Simulation summary

Compound  Space group  System  Method  Remark  Result
YZnPS  -  atomically thin sheet  HSE06 hybrid DFT  -  computed largest eigenvalue gap in the neighborhood of the Fermi level 1.930 eV; computed gap between the highest occupied and lowest unoccupied levels 1.930 eV
RbNa2Bi  No. 59  (010) face, 10.8 Å film  r2SCAN+rVV10  -  specific surface energy 0.34 J m⁻²
rutile MoO2  P42/mnm  (110) surface, 10.4 Å film  PET-MAD-S 1.6 (machine-learned potential)  -  specific surface energy 1.58 J m⁻²
TiCoGe2  No. 129  neutral vacant titanium site, 32-atom cell  r2SCAN meta-GGA  -  average outward movement of the atoms coordinating the defect site -0.039 Å; largest displacement of a host atom 0.106 Å
Cu2InAlSSe3  No. 1  neutral vacant sulfur site, 40-atom cell  DFT (PBEsol)  -  computed largest eigenvalue gap in the neighborhood of the Fermi level 0.611 eV; computed gap between the highest occupied and lowest unoccupied levels 0.611 eV
AuGaS2  No. 9  aluminum incorporated on the gallium sublattice, 1 in 8  HSE06 hybrid DFT  -  computed largest eigenvalue gap in the neighborhood of the Fermi level 2.358 eV; computed gap between the highest occupied and lowest unoccupied levels 2.358 eV
Ge3SeS2  No. 46  -  DFT-LDA  doubtful: it includes the strain energy of another functional's geometry  enthalpy of formation -0.32 eV per atom
Co2Ni7  No. 162  (11-20) face, 6.4 Å film  HSE06 hybrid DFT  doubtful: the run may have ended in a false, metastable or unconverged electronic or spin state  net magnetic moment μ 1.11 Bohr magnetons per atom
Mg2Cd3S2Se3  No. 8  copper incorporated on the magnesium sublattice (next to 1 S and 3 Se), 1 in 6  r2SCAN meta-GGA  -  total spin moment per cell 1 μB; highest spin moment of any atom 0.359 μB
Rb2Ag4S3  No. 12  arsenic incorporated on the sulfur sublattice (site 2 of 3), 1 in 12  r2SCAN+SOC  doubtful: it includes the strain energy of another functional's geometry  substitution energy E_sub 1.74 eV
MnFe4Pt4Ni  No. 99  ruthenium incorporated on the iron sublattice (site 2 of 4), 25% Ru  MS-B86bl  not the ground state  density of states within about 0.4 eV of the Fermi energy 0.831 states/eV per atom; spin polarisation of the electronic states near the Fermi level -31.80 %; total spin moment per cell 14.56 μB; highest spin moment of any atom 3.760 μB
LaCN2F  No. 63  (100) face, 5.8 Å film  DFT-LDA  doubtful: it includes the strain energy of another functional's geometry  specific surface energy 1.00 J m⁻²
NaAlSe2  No. 15  iodine incorporated on the selenium sublattice, 1 in 16  AM05  doubtful: the moment doesn't fit the electron count, so bands are partly filled on this k-mesh  total spin moment per cell 0.890 μB; highest spin moment of any atom 0.398 μB
In2AlNAs2  No. 119  (100) face, 7.9 Å film  DFT (PBEsol)  -  specific surface energy 0.66 J m⁻²
SrBiF5  No. 15  (110) face, 8.4 Å film  DFT (PBEsol)  -  specific surface energy 0.33 J m⁻²
TaNb5Mo6  No. 71  -  rev-vdW-DF2  -  density of states within about 0.4 eV of the Fermi energy 0.690 states/eV per atom
MgRhPdZn  F-43m  (110) surface, 8.6 Å film  r2SCAN meta-GGA  -  mean distance to the closest neighbouring atom 2.595 Å; z_max − z_min of the slab's atomic positions 6.863 Å; smallest interatomic separation 2.561 Å
YNiIn2  No. 63  -  optB86b-vdW  doubtful: it includes the strain energy of another functional's geometry  enthalpy of formation -0.48 eV per atom
Mn3Co4Pt  No. 115  -  TM  doubtful  density of states within about 0.4 eV of the Fermi energy 1.057 states/eV per atom; spin polarisation of the electronic states near the Fermi level 11.65 %; highest spin moment of any atom 3.466 μB
Pt4Si  No. 129  -  r2SCAN+D3(BJ)  doubtful  density of states within about 0.2 eV of the Fermi energy 0.523 states/eV per atom
Ca4Cu3Al  No. 25  silver incorporated on the copper sublattice (site 1 of 3), 1 in 12  r2SCAN meta-GGA  -  density of states within about 0.4 eV of the Fermi energy 0.627 states/eV per atom
stannite MgCu2SnSe4  -  -  HSE06 hybrid DFT  doubtful  computed largest eigenvalue gap in the neighborhood of the Fermi level 0.974 eV
Sr2ZrAlO6  No. 225  vanadium incorporated on the zirconium sublattice, 1 in 4  rev-vdW-DF2  -  density of states within about 0.4 eV of the Fermi energy 0.396 states/eV per atom
Au5Zn2Al2  C2/m  (001) surface, 20.7 Å film  HSE06 hybrid DFT  -  WF 4.44 eV